Simulation summary

Within r2SCAN, an O atom (of a hydroxyl; neighbours Zn at 1.90 Å (which has 4 O), In at 2.42 Å (5 O); H at 0.965 Å; 0.97 Å from the defect) at interstitial H (charge -1; as a hydroxyl; nearest metals Zn at 2.5 Å, In at 2.9 Å, Ga at 3.3 Å, Ga at 3.4 Å and Zn at 3.6 Å) in amorphous InGaZnO4 of low density (4.75 g/cm³) (remark: not checked against measurements; a learned potential made the glass; it may ionize in a larger cell; metals trap two of the electrons, and in HSE06 such forms are almost never as stable as charge +1; without the cell's charged background, about 0.2 eV higher per unit of positive charge; with the core hole its sign may differ) is found to have an initial-state oxygen 1s core-electron binding energy minus its mean value in the film without defects of -0.28 eV and an initial-state O 1s core-level binding energy shift relative to the same atom in the defect-free structure of -0.18 eV.